DFT results

PBEsol+U+D4 run on hexagonal BaCaOS [P63mc, #186] finished: polycrystalline shear modulus in the Voigt-Reuss-Hill approximation = 19.04 GPa, aggregate Young's modulus Y (VRH) = 51.15 GPa, stiffness matrix element C11 = 79.26 GPa, stiffness matrix element C12 = 43.19 GPa, stiffness matrix element C13 = 45.07 GPa
RS-DDH run on Ga2AlPAs2 [Imm2] finished: computed energy band gap = 1.8 eV
r²SCAN+D4 run on CsK2AsO4 [I-42m], at 5 GPa finished: static dielectric constant ε_0 = 8
CAM-B3LYP run on In2Al2PBi3 [P3m1], on the lattice of In2Al2PSb3 finished: computed minimum direct band gap = 1.691 eV